First-principles data

[DFT (r2SCAN)] SbGaS2Te (Imm2): formation energy = -0.23 eV/atom
[DFT (r2SCAN)] hexagonal CsCa4AsO3 (P-6m2): formation energy = -2.11 eV/atom
[DFT-PBE] monoclinic WTeMoO9 (P2/m): formation energy = -1.40 eV/atom
[DFT-PBE] tetragonal Sr2Co2O5 (strontium cobalt oxide) (P4/mmm), ferromagnetic order: formation energy = -1.83 eV/atom
[PET-OMAD-S (machine-learned potential)] hexagonal Ge2SiC (P-6m2) (remark: doubtful: it includes the strain energy of another functional's geometry): formation energy = 1.33 eV/atom
[PBE+D3(BJ)] trigonal In2GaP2As (P3m1) (remark: doubtful: it includes the strain energy of another functional's geometry): formation energy = -0.24 eV/atom
[PET-OMAD-S (machine-learned potential)] orthorhombic Ti-W-Zn compound Ti3W3Zn4 (Amm2): formation energy = 0.10 eV/atom
[MACE-MPA-0 (machine-learned potential)] monoclinic HfSi3O8 (C2): formation energy = -3.08 eV/atom